Compound & Space group & System & Functional & Result \\
\hline
ZrVMn & Imma & uniaxial ε_[010] = +1.5%, ε$_{⊥}$ = 0 & MACE-MPA-0 (machine-learned potential) & ΔE vs. the undeformed cell 2.898 meV/atom; tension-positive uniaxial stress 3.959 GPa \\
HgGeSeTe & P4/mmm & - & PET-OMat-S (machine-learned potential) & V/N 26.3 Å3/atom \\